Zr<sub>3</sub>B<sub>3</sub>N (R3m) | DFT-r2SCAN | energy of formation -1.23 eV/atom
ZnSb2O6 (P42/mnm) | DFT-HSE06 | energy of formation -1.45 eV/atom